Calculated properties

According to PBE0-D3(BJ), gaseous AlCl2(NSi2H6) (NSi2H6: disilylamido) has a μ of 1.00 D, an E$_{HOMO}$ of -8.14 eV, a computed HOMO–LUMO gap of 6.86 eV, a zero-point vibrational energy (ZPVE) of 158.8 kJ mol⁻¹, a S°_298 of 427 J/(mol K) and a strongest infrared absorption peak, harmonic wavenumber of 922 cm-1.